DFT results

1. Tl<sub>3</sub>NbTe<sub>4</sub> (space group I-43m, no. 217): r2SCAN with spin-orbit coupling fraction of the CBM spin texture along a single axis (r2SCAN) 100 %, r²SCAN spin-splitting energy ΔE at the CBM 130 meV, VBM spin splitting (r2SCAN) 0.000 meV, r²SCAN linear spin-splitting constant α<sub>CBM</sub> 1.40 eV Å, valley splitting energy at the top of the valence band with the r2SCAN meta-GGA 0.000 meV
2. LaRhGeSi (space group Cmcm, no. 63): PET-OMat, quasi-harmonic to first order (on a structure that the potential relaxed and DFT didn't) average linear thermal expansion coefficient at 300 K (machine-learning potential) 10.1 ppm/K, MLIP-predicted mode-averaged Gruneisen parameter at T = 300 K 1.49, axial thermal expansivity along a at T = 300 K using a machine-learned force field 20.9 ppm/K, linear thermal expansion coefficient along the b axis at 300 K from a machine-learned potential 1.7 ppm/K, thermal expansion coefficient along the c axis at 300 K from a machine-learned potential 7.6 ppm/K
3. kalsilite (KAlSiO4) (space group P63): r2SCAN, of the electrons alone, at long wavelengths linear birefringence 0.004, real part of the refractive index 1.539; vs lab value: size of the birefringence 0.005 (kalsilite, at 589 nm), refractive index 1.54 (kalsilite, at 589 nm, anisotropic crystal)
4. RbSbBr<sub>6</sub> (space group C2/c, no. 15): HSE06 computed minimum direct band gap 2.04 eV
5. CaMnSn (space group P4/nmm, no. 129): r2SCAN+rVV10 maximum local moment m<sub>max</sub> 4.11 Bohr magnetons, μ<sub>0M</sub> 0.00 T, magnetic energy difference ΔE = E<sub>other</sub> − E<sub>FM</sub> (lowest-energy other order) -226 meV per magnetic atom
6. SrWN<sub>3</sub> (space group P1, no. 1): at 0 K, PBEsol largest linear electro-optic coefficient at constant strain 13.67 pm/V, maximum n³r (clamped) 391.4 pm/V, largest clamped electro-optic figure of merit n³r/ε with ε along the field 21.13 pm/V
7. SmThN<sub>2</sub>Cl (space group P3m1, no. 156), temperature: 300: r2SCAN maximum directional lattice thermal conductivity at 300 K from the Boltzmann transport equation with r2SCAN 9.99 W/m·K, isotropic average of the lattice thermal conductivity tensor at 300 K without isotopic disorder (phonon Boltzmann equation, r2SCAN meta-GGA) 7.39 W/m·K, r2SCAN BTE 4ph share of heat-carrying phonon scattering at T = 300 K 10 %, phonon mean free path at 50% cumulative lattice thermal conductivity at 300 K (BTE, r2SCAN) 29.3 nm
8. CaY<sub>2</sub>Te<sub>3</sub> (space group Immm, no. 71): r2SCAN+rVV10 minimum plasma frequency over polarization directions 3.69 eV, flat-surface solar absorptance 54 %, −Re(ε)/Im(ε) at a wavelength of 633 nm 0.00, reflectance at 633 nm 13 %, visible light transmittance of a film 200 nm thick 8 %, reflectivity difference ΔR between polarisations at λ = 633 nm 6 points
9. double perovskite barium indium niobate: HSE06 volume 14.2 Å³/atom
10. Pb<sub>2</sub>GeSe<sub>3</sub> (space group P-3m1, no. 164): r2SCAN+rVV10 volumetric mass density 7.56 g/cm³, signed distance to the hull of all other phases (positive above) 49 meV atom⁻¹, cohesive energy per atom 3.54 eV atom⁻¹
11. LiAgSn<sub>2</sub>Te<sub>3</sub> (space group R3m, no. 160): HSE06 computed band gap 0.81 eV
12. tetragonal niobium oxyphosphate: an independent-particle absorption spectrum (r2SCAN+rVV10, shifted to HSE06's gap) Δn at 589 nm 0.108, index of refraction at 589 nm 1.99, computed absorption onset offset E<sub>onset</sub> − E<sub>g</sub> 0.19 eV